Computed values

Task: estimate the transition-state theory on optB88-vdW//r2SCAN+rVV10 result for the reaction Ru(C6H6)(chd·H)* + H2 → RuH(C6H6)* + chd·H2 on amorphous SiO2 with 4.1 OH per nm², carrying the product of O-H* + Ru(C6H6)(chd) → O-Ru(C6H6)(chd·H)* (1.45 nm² cell, gas at 10 Pa) (remark: not checked against measurements; a lower path may exist; one patch of a glass that a learned potential made; the precursor's own reaction is doubtful; the reference surface relaxed to a lower form; the slab has a lower form).
Answer: base-10 logarithm of the unimolecular rate constant from the adsorbed state in s⁻¹ at 250 °C 1.7